RbTbSe2 in R-3m, on the r2SCAN+rVV10 structure by HSE06 hybrid DFT (remark: 4f levels left out) → calculated bandgap energy 2.69 eV
rock-salt MgS in Fm-3m by HSE06 hybrid DFT → polycrystalline shear modulus G 56.0 GPa, aggregate Young's modulus 136 GPa, ν_iso 0.215, elastic constant C11 150 GPa, elastic constant C12 44.4 GPa, elastic constant C13 44.4 GPa